Simulation summary

- orthorhombic Y5Sn2Sb2 (Cmce, no. 64): r2SCAN+rVV10 calculated SOC-corrected band gap 0.00 eV
- Ta14WMo (P4/mmm): DFT (r2SCAN) calculated SOC-corrected band gap 0.00 eV